DFT results

RPBE//r2SCAN+rVV10 gives the reaction SnH4(g) → SnH3* + H* (dissociative adsorption) at neighbouring atoms of two dimers in one row (bare Si and bare Si) on Si(001)-(2×1) with all other surface sites capped by H (lateral cell area of 2.36 nm²) (remark: not checked against measurements) a reactant adsorption energy (negative if bound) of 0.06 eV and an energy of reaction, from isolated reactants to product of -2.32 eV.
RPBE//r2SCAN+rVV10 gives the etch step (*O)SiF3 + SF4(g) → *OSF3 + SiF4(g) (SF4 breaking the last Si-O back bond; once the site has reacted with 2 HF) on amorphous SiO2 with 4.1 OH per nm² (at the Si that starts bonded to F at 1.56, F at 1.57, F at 1.57 and O at 1.60 Å, whose 1.60 Å bond breaks, 1.45 nm² cell) (remark: not checked against measurements; one patch of a glass that a learned potential made; one site of one small amorphous model; the surface is metastable, as it has a lower form) an E_ads of the reactant (negative if bound) of 0.08 eV, a reaction energy from separated reactants to separated products of 0.41 eV, a rxn energy (sep. reactants → sep. products, best site found) of -0.33 eV and an energy of reaction from infinitely separated reactants to surface-bound products prior to desorption of 0.61 eV.